DFT results

Within Meep, on r2SCAN, Ga₅PtCo₄ (P4/mmm) is found to have a photomask dense-line image contrast of 95.3 % and a mask-induced best-focus difference between two pitches of 5.4 nm.
OsRuRe₂ (P6̄m2) was studied in Meep, on r2SCAN, where its photomask dense-line image contrast equals 90.3 % and its mask-induced best-focus difference between two pitches equals 12.3 nm.
ReScB₄ (Pbam) was studied in Meep, on r2SCAN, where its photomask dense-line image contrast equals 97.6 % and its mask-induced best-focus difference between two pitches equals 5.6 nm.
Within Meep, on r2SCAN, Re₄BaB₄ (P4₂/n) is found to have a photomask dense-line image contrast of 96.1 % and a mask-induced best-focus difference between two pitches of 5.6 nm.
Within Meep, on r2SCAN, Sn₂Ta₅Ge (I4/mcm) is found to have a photomask dense-line image contrast of 96.2 % and a mask-induced best-focus difference between two pitches of 5.3 nm.
AgRe₂B₃ (P3̄m1) was studied in Meep, on r2SCAN+rVV10, where its photomask dense-line image contrast equals 95.2 % and its mask-induced best-focus difference between two pitches equals 5.7 nm.
Within Meep, on r2SCAN, α-Ta₃Ge is found to have a photomask dense-line image contrast of 96.1 % and a mask-induced best-focus difference between two pitches of 5.6 nm.
Within Meep, on r2SCAN, BeMn₂B (Amm2) is found to have a photomask dense-line image contrast of 95.2 % and a mask-induced best-focus difference between two pitches of 6.3 nm.
Within Meep, on r2SCAN with the gap of HSE06, OsTaSb₃ (P4̄c2) is found to have a photomask dense-line image contrast of 91.5 % and a mask-induced best-focus difference between two pitches of 9.3 nm.
Within Meep, on r2SCAN, Rh4AgIn5 (P3m1) is found to have a photomask dense-line image contrast of 95.4 % and a mask-induced best-focus difference between two pitches of 7.2 nm.
CoRuGa2 (Fm-3m) was studied in Meep, on r2SCAN, where its photomask dense-line image contrast equals 99.5 % and its mask-induced best-focus difference between two pitches equals 9.5 nm.
Within Meep, on r2SCAN, Al₃IrRe₂Ge₂ (P4mm) is found to have a photomask dense-line image contrast of 93.9 % and a mask-induced best-focus difference between two pitches of 4.9 nm.
Within Meep, on r2SCAN, Sn₄Pt₄HfLu₃ (P6̄2m) is found to have a photomask dense-line image contrast of 94.6 % and a mask-induced best-focus difference between two pitches of 7.0 nm.
HfCuSi (I4/mmm) was studied in Meep, on r2SCAN, where its photomask dense-line image contrast equals 94.9 % and its mask-induced best-focus difference between two pitches equals 6.0 nm.
Ga₃Co₄Ta (R3̄m) was studied in Meep, on r2SCAN, where its photomask dense-line image contrast equals 94.0 % and its mask-induced best-focus difference between two pitches equals 6.2 nm.
Be₂Ir₂Ba (Fddd) was studied in Meep, on r2SCAN, where its photomask dense-line image contrast equals 97.4 % and its mask-induced best-focus difference between two pitches equals 7.1 nm.
PrRe4Si2 (Cmmm) was studied in Meep, on r2SCAN, where its photomask dense-line image contrast equals 92.7 % and its mask-induced best-focus difference between two pitches equals 7.0 nm.
Al₂Co₂Si (P3̄m1) was studied in Meep, on r2SCAN, where its photomask dense-line image contrast equals 93.3 % and its mask-induced best-focus difference between two pitches equals 7.7 nm.
Within Meep, on r2SCAN, BaOs4Si4 (I4/m) is found to have a photomask dense-line image contrast of 97.3 % and a mask-induced best-focus difference between two pitches of 5.7 nm.
Within Meep, on r2SCAN, SnNiMn (Cmcm) is found to have a photomask dense-line image contrast of 93.4 % and a mask-induced best-focus difference between two pitches of 8.1 nm.
Ir₂PrSi₂ (P4/nmm) was studied in Meep, on r2SCAN, where its photomask dense-line image contrast equals 97.6 % and its mask-induced best-focus difference between two pitches equals 5.9 nm.
Within Meep, on r2SCAN, WSc₂C₃ (Immm) is found to have a photomask dense-line image contrast of 94.2 % and a mask-induced best-focus difference between two pitches of 6.9 nm.